Calculated properties

A Zn atom (with a share of the trapped electrons; neighbours O at 1.95, 2.01 and 2.05 Å; nearest metal In at 2.64 Å; 5.38 Å from the defect) at interstitial H (charge -1; as a hydroxyl; nearest metals Ga at 2.5 Å, In at 2.8 Å, Zn at 3.1 Å, Ga at 3.2 Å and Zn at 5.4 Å) in InGaZnO4 (amorphous, low density, 5.24 g/cm³) was studied in HSE06 ΔSCF on r2SCAN geometries (remark: not checked against measurements; a learned potential made the glass; it may ionize in a larger cell; metals trap two of the electrons, and in HSE06 such forms are almost never as stable as charge +1; includes a lasting rearrangement of the glass; without the cell's charged background, about 0.2 eV higher per unit of positive charge), where its Zn 2p core-level binding energy shift relative to the Zn average in the defect-free film equals -0.25 eV.

CO* on O-precovered Ru(10-15), 14.8 O nm⁻² (1.35 nm² surface supercell) was studied in rev-vdW-DF2 (remark: this method missed its lab check on clean surfaces; the search may have missed a lower arrangement of the layer), where its E_ads (negative if bound) equals -1.23 eV and its shift in adsorption energy vs. the clean surface (positive if weaker) equals 0.94 eV.

the dissociative ionization channel e⁻ + CF3CH2CF3 → CF3CH2⁺ + CF3 + 2e⁻ (gas phase, rearranged cation) (parent molecule: 1,1,1,3,3,3-hexafluoropropane) was studied in B2GP-PLYP-D3(BJ)//ωB97X-D3(BJ) (remark: this method's mean absolute error is over its lab check's limit), where its minimum energy thermochemically required for the reaction at 0 K equals 13.05 eV.

the aqueous cleavage of the Si-N bond of SiF3-NHSiH3 (a cluster model of silicon nitride) by NH2OH (by its O) (3 additional explicit water molecules, 1 M etchant, associative mechanism) was studied in ωB97M-V/SMD//B3LYP-D4 (remark: this method missed its lab check), where its relative electronic energy of the H-transfer transition state TS4 (separated reactants as zero) equals -51.5 kJ/mol, its ΔE_elec of adduct IM4 relative to the isolated reactants equals -93.2 kJ/mol, its electronic energy of the fifth transition state relative to the separated reactants (H transfer) equals -87.9 kJ/mol, its electronic energy ΔE of intermediate 5 (adduct) with respect to the free reactants equals -121.7 kJ/mol, its electronic energy of the sixth transition state relative to the separated reactants (Si-N breaks) equals -86.1 kJ/mol and its ΔE_elec of the product complex vs. separated reactants equals -104.9 kJ/mol.